First-principles data

1. NaAuSe (Cmcm): r²SCAN magnetic moment per atom 0.0 μB/atom
2. CsThPS (Pnma): r²SCAN magnetic moment per atom 0.0 μB/atom
3. KBiPd<sub>2</sub>O<sub>4</sub> (P4/mmm): HSE magnetic moment per atom 0.0 μB/atom
4. Ni<sub>4</sub>Zn<sub>5</sub>Sb<sub>4</sub> (P-43m): r²SCAN magnetic moment per atom 0.0 μB/atom
5. ThFe2Si2 (Fmmm): r²SCAN magnetic moment per atom 0.0 μB/atom
6. SbCl<sub>5</sub> (C2/m): PBE+D3 magnetic moment per atom 0.0 μB/atom
7. KSnAs (P6<sub>3</sub>mc): optB86b-vdW magnetic moment per atom 0.0 μB/atom
8. Rb<sub>2</sub>LiMoCl<sub>6</sub> (R-3m): r2SCAN+U+rVV10 magnetic moment per atom 0.0 μB/atom